With RPA@r²SCAN, we obtain for Nb3V3Ir2 [R32] an energy of mixing from Nb3Ir and V3Ir in the Pm-3n structure of 30.10 meV/atom.